Computed values

According to WC, a Sb_Ge center in ordered Ge0.125Si0.875 (space group R3, no. 146) (1 in 4) (remark: doubtful: it includes the strain energy of another functional's geometry) has a substitutional energy of 0.6 eV.

At the PET-OMat-S+D3(BJ) (machine-learned potential) level, Bi substituting for S in W2SSe3 (space group P3m1) (1 in 4) shows a substitutional energy of 2.5 eV.

According to PBE+D3(BJ), N substituting for O in montroydite (HgO) (space group Pnma) (1 in 16) has a substitutional energy of 3.5 eV.

At the r2SCAN level, a C_N center (site 3 of 4) in alpha-germanium nitride (1 in 16) shows a substitutional energy of 2.7 eV.

According to PBEsol, a Sn_Sb center in La3Si3Sb (space group P-6m2, no. 187) (1 in 4) (remark: doubtful: it includes the strain energy of another functional's geometry) has a substitutional energy of 0.1 eV.

According to PET-OMat-S (machine-learned potential), a Zr_Ti center (site 1 of 2) in magnesium cadmium titanium oxide MgCdTi2O6 (space group R3, no. 146) (1 in 8) has a substitutional energy of -0.7 eV.

At the LDA level, an Ag_Na center in Na2Au intermetallic (space group I4/mcm, no. 140) (1 in 16) shows a substitutional energy of 0.4 eV.

According to SevenNet-l3i5 (machine-learned potential), Ni substituting for Ga in Ga2AlAs3 (space group I-4m2) (1 in 10) has a substitutional energy of 1.3 eV.

According to PET-OMat-S (machine-learned potential), a Nb_Ti center in ordered Hf0.75Ti0.25N (space group Pm-3m, no. 221) (1 in 4) has a substitutional energy of 1.4 eV.

At the PBE level, a Cd_Al center (next to 6 Al, 2 Ta and 4 Ti) in TiTaAl2 intermetallic (space group P2/m, no. 10) (1 in 18) shows a substitutional energy of 0.9 eV.

According to PBE+D3(BJ), V substituting for Mo in SnMoS4 (space group P-6m2) (1 in 4) has a substitutional energy of -0.1 eV.

According to PBE, a Br_S center (site 2 of 2) in Cd3SSeTe (space group P3m1, no. 156) (1 in 6) has a substitutional energy of 0.3 eV.

According to PBEsol, Se substituting for As in rock-salt AlAs (space group Fm-3m) (1 in 27) (remark: doubtful) has a substitutional energy of -0.9 eV.

According to WC, Br substituting for Te (next to 3 V) in WVS2Te2 (space group P3m1) (1 in 8) (remark: doubtful: it includes the strain energy of another functional's geometry) has a substitutional energy of -0.9 eV.

According to PBE, Au substituting for Cu (site 2 of 2) in Cu3CdAl8 (space group Cmmm) (1 in 6) (remark: doubtful: it includes the strain energy of another functional's geometry) has a substitutional energy of -0.9 eV.

At the PBE+D3(BJ) level, an Y_Hf center in HfTaS3Se (space group P3m1, no. 156) (1 in 4) shows a substitutional energy of 0.3 eV.

According to PET-MAD-S 1.6 (machine-learned potential), an Y_Pa center in rock-salt protactinium nitride (1 in 27) has a substitutional energy of 0.3 eV.

According to LDA, a Sb_Nb center in lithium niobium osmium oxide Li2NbOsO6 (space group R-3, no. 148) (1 in 4) (remark: doubtful: it includes the strain energy of another functional's geometry) has a substitutional energy of 5.9 eV.

According to PBE, a Hf_Ti center in titanium niobium silicide TiNbSi4 (space group C2, no. 5) (1 in 5) (remark: doubtful: it includes the strain energy of another functional's geometry) has a substitutional energy of 0.2 eV.

According to PBE, an Al_Fe center in FeCoNi intermetallic (space group I4mm, no. 107) (1 in 9) has a substitutional energy of -1.0 eV.

At the PBEsol level, an O_C center in Ti4Al2BC (space group P-3m1, no. 164) (1 in 4) shows a substitutional energy of -3.8 eV.

At the PET-OMat-S (machine-learned potential) level, an Al_In center in InSn intermetallic (space group Pm-3m, no. 221) (1 in 16) shows a substitutional energy of 0.3 eV.

According to PBE+D3(BJ), a Cd_Ag center in silver aluminum selenide (space group I212121, no. 24) (under -1.5% of biaxial strain in the (100) plane, 1 in 8) (remark: doubtful: it includes the strain energy of another functional's geometry) has a substitutional energy of 0.6 eV.

According to LDA, a S_As center in ordered AlP0.5As0.5 (space group P-4m2, no. 115) (1 in 8) has a substitutional energy of -0.3 eV.